Calculated properties

formula, symmetry, case, theory, result
Ba₆IrO₂, C2/m, "(010) facet, 8.7 Å thin film", r2SCAN, density of electronic states g(E) within roughly 0.2 eV on either side of the Fermi level 0.594 states/eV per atom
PtPd₅, C2/m, -, PBEsol, wavenumber of the lowest-lying optical phonon at the Brillouin zone centre (negative if imaginary) 110.8 cm^-1